First-principles data

According to r2SCAN+rVV10, trigonal Zn3MnS4 (P3m1) has a largest atomic magnetic moment of 4.08 μB, a magnetisation μ0M of 0.00 T and an E(lowest non-FM order) − E(FM) of -145 meV per magnetic atom. At the r2SCAN+rVV10 level, tetragonal Mg3MnTe4 (I-42m) shows a largest atomic magnetic moment of 4.41 μB, a magnetisation μ0M of 0.00 T and an E(lowest non-FM order) − E(FM) of -3 meV per magnetic atom. According to DFT-r2SCAN, triclinic BaNdEuNbO6 (P-1) (remark: 4f moments left out; the magnetic order is undecided) has a largest atomic magnetic moment of 6.69 μB, a magnetisation μ0M of 0.00 T and an E(lowest non-FM order) − E(FM) of -1 meV per magnetic atom. At the DFT-r2SCAN level, hexagonal CeNiZn (P-62m) shows a largest atomic magnetic moment of 0.37 μB, a magnetisation μ0M of 0.09 T, an absolute spin polarisation at the Fermi level of 20 % and an E(lowest non-FM order) − E(FM) of 4 meV per magnetic atom. According to r2SCAN+U, Ba3FeSbO7 (Cmcm) has a largest atomic magnetic moment of 3.92 μB, a magnetisation μ0M of 0.00 T and an E(lowest non-FM order) − E(FM) of -28 meV per magnetic atom. At the r2SCAN+rVV10 level, orthorhombic Er3NiSn2 (Pnma) (remark: 4f moments left out; the magnetic order is undecided) shows a largest atomic magnetic moment of 0.05 μB, a magnetisation μ0M of 0.04 T and an absolute spin polarisation at the Fermi level of 16 %. According to r2SCAN+rVV10, monoclinic MoAl15Bi8As8 (C2) (remark: the magnetic order is undecided) has a largest atomic magnetic moment of 2.07 μB, a magnetisation μ0M of 0.04 T and an E(lowest non-FM order) − E(FM) of 0.0 meV per magnetic atom. According to r2SCAN+rVV10, Cs2TaNiTe4 (C2/c) (remark: the magnetic order is undecided) has a largest atomic magnetic moment of 0.82 μB, a magnetisation μ0M of 0.04 T and an E(lowest non-FM order) − E(FM) of 0.0 meV per magnetic atom. According to DFT-r2SCAN, tetragonal Mn3Co4Ge (I4/mmm) has a largest atomic magnetic moment of 3.09 μB, a magnetisation μ0M of 1.65 T, an absolute spin polarisation at the Fermi level of 91 % and an E(lowest non-FM order) − E(FM) of 105 meV per magnetic atom. According to DFT-r2SCAN, orthorhombic HfReMn (Amm2) has a largest atomic magnetic moment of 2.99 μB, a magnetisation μ0M of 0.00 T, an absolute spin polarisation at the Fermi level of 0.00 % and an E(lowest non-FM order) − E(FM) of -92 meV per magnetic atom. According to r2SCAN+U, huntite-type erbium iron borate (R32) (remark: 4f moments left out) has a largest atomic magnetic moment of 4.04 μB, a magnetisation μ0M of 0.00 T and an E(lowest non-FM order) − E(FM) of -25 meV per magnetic atom. According to DFT-r2SCAN, Rb2EuF5 (Pnma) (remark: the magnetic order is undecided) has a largest atomic magnetic moment of 5.88 μB, a magnetisation μ0M of 0.00 T and an E(lowest non-FM order) − E(FM) of 0.0 meV per magnetic atom. According to DFT-HSE06, cubic Pb8Ti7VO24 (Pm-3m) has a largest atomic magnetic moment of 0.78 μB and a magnetisation μ0M of 0.00 T. At the DFT-r2SCAN level, HfTi2 (P6/mmm) shows a largest atomic magnetic moment of 0.71 μB, a magnetisation μ0M of 0.00 T, an absolute spin polarisation at the Fermi level of 0.00 % and an E(lowest non-FM order) − E(FM) of -15 meV per magnetic atom. At the r2SCAN+rVV10 level, Gd3Au2In3 (P-62m) (remark: the magnetic order is undecided) shows a largest atomic magnetic moment of 7.11 μB, a magnetisation μ0M of 0.00 T, an absolute spin polarisation at the Fermi level of 0.00 % and an E(lowest non-FM order) − E(FM) of -8 meV per magnetic atom. According to r2SCAN+U, monoclinic Sr3SnV12O32 (Cm) (remark: the magnetic order is undecided) has a largest atomic magnetic moment of 0.77 μB, a magnetisation μ0M of 0.07 T and an E(lowest non-FM order) − E(FM) of 0.0 meV per magnetic atom.